DFT results

modified spinel magnesium orthosilicate, interstitial aluminum by r2SCAN → total magnetic moment of the cell with one extra Al atom relative to the pristine cell 0.00 μ_B
Zr₃Zn₃N (Fd3̄m), interstitial aluminum by r2SCAN → total magnetic moment of the cell with one extra Al atom relative to the pristine cell 0.00 μ_B
Zn₅Te₄Se (P3m1), interstitial aluminum by r2SCAN+rVV10 → total magnetic moment of the cell with one extra Al atom relative to the pristine cell 0.00 μ_B